DFT results

When monoclinic Mn$_2$SiP$_4$O$_{14}$ (C2/c, monoclinic) is calculated with r²SCAN+U, the ρ is 3.07 g/cm^3 and the formation energy ΔE$_{cp}$ relative to the most competing phases is 0 meV/atom. When Lu2YC (Immm) is calculated with r²SCAN+D4, the magnetic moment per atom is 0.00 μ_B/atom. When the (321) facet of cubic Zn$_3$Ir$_4$Ti (Im$\bar{3}$m, cubic) is calculated with r²SCAN, the surface energy per unit area is 2.44 J/m2. When triclinic Sc$_5$AsS$_6$ (P$\bar{1}$, triclinic) is calculated with r²SCAN, the formation enthalpy is -2.06 eV/atom. When the (001) surface of NiPd3Au2Al3 (I4mm) (slab: large) is calculated with r²SCAN, the r²SCAN ΔE$_{ads}$(H) is 0.07 eV, the r²SCAN ΔE$_{ads}$(O) is 2.68 eV and the r²SCAN adsorption energy difference ΔE_H* − ΔE_O* is -2.61 eV. As measured, HfO2 (phase not stated) has a smallest direct gap of 5.9 eV. We ran r²SCAN on anatase HfO$_2$ and found that its theoretical minimum vertical gap between the valence and conduction bands is 5.27 eV. We ran r²SCAN on LiTcO4 (F-43m) and found that its volume per atom is 24.8 Å³ per atom. When triclinic TaSnS$_3$ (P$\bar{1}$, triclinic) is calculated with r²SCAN+rVV10, the ρ is 5.92 g/cm^3, the formation energy ΔE$_{cp}$ relative to the most competing phases is 32 meV/atom, the energy of cohesion is 5.11 eV/atom and the D(E$_F$) is 0.44 per eV per atom. We ran r²SCAN on Ba2B3C15 (P63/mmc) and found that its magnetic moment per atom is 0.00 μ_B/atom. When cubic Sc$_7$O$_6$N$_2$ (Fm$\bar{3}$m, cubic) is calculated with r²SCAN, the surface energy of the most stable facet and termination is 1.17 J/m2 and the work function ϕ of the energetically favoured termination of the easiest-to-form crystal face is 1.72 eV. We ran r²SCAN on hexagonal Al$_7$Nb$_{16}$C$_8$P (P$\bar{6}$m2, hexagonal) and found that its formation enthalpy is -0.59 eV/atom. We ran HSE on monoclinic AlCdMgLiS$_4$ (Pc, monoclinic) and found that its theoretical minimum vertical gap between the valence and conduction bands is 4.03 eV. When monoclinic Ta$_{17}$C$_9$N$_{10}$ (C2/m, monoclinic) is calculated with r²SCAN, the bulk modulus B is 313 GPa. We ran HSE06 with spin-orbit coupling where it matters, at 300 K on MgZnBe2Te4 (Pc) (carriers: holes) and found that its HSE06 density-of-states hole mass m$_{dh}$ is 0.49 m0. We ran r²SCAN+U+rVV10 on trigonal Cr$_4$Si$_2$O$_9$F$_2$ (P321, trigonal) and found that its magnetic moment per atom is 0.00 μ_B/atom. We ran r²SCAN on the (30-1) surface of CrZr2VN4 (Cm) and found that its surface energy per unit area is 1.51 J/m2. When Li2Si4O9 (Pbcn) is calculated with r²SCAN+rVV10, the ρ is 2.49 g/cm^3, the formation energy ΔE$_{cp}$ relative to the most competing phases is 26 meV/atom and the energy of cohesion is 6.10 eV/atom. We ran HSE on La4Y2Cu3P3O6 (Cmc21) and found that its theoretical band gap E$_g$ is 1.18 eV. When the (11$\bar{2}$0) facet of rhombohedral VTiO$_3$ (R3c, rhombohedral) is calculated with r²SCAN+U, the surface energy per unit area is 1.64 J/m2. We ran HSE on orthorhombic Zr$_4$SiN$_2$ (Cmcm, orthorhombic) and found that its theoretical band gap E$_g$ is 0.00 eV. When LuMn23Co24 (I4/mmm) is calculated with r²SCAN, the formation enthalpy is -0.10 eV/atom. We ran r²SCAN on the (01$\bar{1}$2) facet of rhombohedral Co$_3$MnTa$_2$ (R$\bar{3}$m, rhombohedral) and found that its surface energy per unit area is 2.78 J/m2. When Mg3PN (Pnma) (carriers: holes) is calculated with HSE06 with spin-orbit coupling where it matters, averaged at 300 K, over all directions, the HSE06 mean hole effective mass m$_h$* is 0.57 m0. We ran r²SCAN on triclinic CaY$_7$Si$_3$O$_{20}$As (P1, triclinic) and found that its volume per atom is 13.7 Å³ per atom.